{"formula": "alpha-quartz SiO2", "sg": "P3221", "case": "Ge on Si's site next to interstitial F, charge 0, spin 1/2, about C1 symmetry, nucleus: O with 2 Si at 1.60 to 1.63 Å, 2.45 Å from the atom with the most spin", "xc": "DFT-HSE06", "remark": "HSE06, which gave the structure, may spread the hole too far", "smallest-magnitude principal value of the ¹⁷O hyperfine tensor [MHz]": 8.02, "¹⁷O A-tensor eigenvalue of intermediate magnitude [MHz]": 8.06, "largest-magnitude principal value of the ¹⁷O hyperfine tensor [MHz]": -16.0, "core-polarization contribution to the ¹⁷O isotropic hyperfine coupling constant [MHz]": 6.41}
{"formula": "decomposition of surface-bound CH2CHC to surface-bound CHCHC and hydrogen adatom on Mo(321)", "xc": "optB88-vdW//rev-vdW-DF2", "remark": "not checked against measurements", "reaction energy at infinite separation of the adsorbed species [eV]": -0.42}